Simulation summary

Al4In2As5P in Cm by PET-OMat-S (machine-learned potential) => bulk modulus 63 GPa
Tl3Al2GaSe5Te in Cm by SevenNet-0+D3(BJ) (machine-learned potential) => bulk modulus 24 GPa
GaAlSb2 in Cm by PET-OMAD-S (machine-learned potential) => bulk modulus 48 GPa
LuCoMnSi2 in I-4m2 by PET-OMat-S (machine-learned potential) => bulk modulus 130 GPa
Al3P2As in Cm by PET-MAD-S 1.6+D3(BJ) (machine-learned potential) => bulk modulus 79 GPa
ordered Sc0.5In0.5N in P2/m by PET-OMat-S (machine-learned potential) => bulk modulus 178 GPa
TiV2TaO8 in Pm by MACE-MPA-0 (machine-learned potential) => bulk modulus 167 GPa
ordered TiBr1.5Cl2.5 in P1 by PBE+D3(BJ) => bulk modulus 13 GPa
GeBi2S2Te2 in R3m by LDA => bulk modulus 46 GPa
L12 CuPt3 in Pm-3m by PBEsol => bulk modulus 261 GPa
Al6Sb2PAs3 in P31m by PET-MAD-S 1.6 (machine-learned potential) => bulk modulus 63 GPa
CaMgO4 in P21/c by MACE-MPA-0+D3(BJ) (machine-learned potential) => bulk modulus 115 GPa
Ti2CN in P4/mmm by r2SCAN+rVV10 => bulk modulus 286 GPa
YbMg2SbBi in P3m1 by SevenNet-0 (machine-learned potential) => bulk modulus 32 GPa
MgZnHf4N6I2 in I4/mmm by PBEsol => bulk modulus 124 GPa
Hf2ZrPtS8 in P-1 by PBE+D3(BJ) => bulk modulus 38 GPa
L12 PtAu3 by CHGNet 0.3.0 (machine-learned potential) => bulk modulus 162 GPa
Au9Cd3Sn2Pb in R3 by MACE-MPA-0 (machine-learned potential) => bulk modulus 69 GPa
Fe2Ni3 in Immm by PET-OMat-S (machine-learned potential) => bulk modulus 183 GPa
TaRuN in P4/nmm by PBE => bulk modulus 293 GPa
CdHgZnTe3 in Imm2 by Stillinger-Weber (force field) => bulk modulus 46 GPa
HfZr2Ni3Al3 in Amm2 by PET-OMat-S (machine-learned potential) => bulk modulus 133 GPa
PtCdAl4 in R-3m by PET-OMat-S (machine-learned potential) => bulk modulus 85 GPa
fergusonite lanthanum orthoniobate in C2/c by r2SCAN => bulk modulus 102 GPa [observed: bulk modulus = 111 GPa]